DFT results

## moly disilicide (I4/mmm, #139)
DFT-PBEsol results
remark: not checked against measurements; may not be converged with the cell's size
Schottky defect formation energy per formula unit (defects far apart): 7.11 eV
antisite pair formation energy (defects far apart): 8.79 eV
Mo Frenkel pair formation energy (defects far apart): 12.14 eV
Si Frenkel pair formation energy (defects far apart): 7.53 eV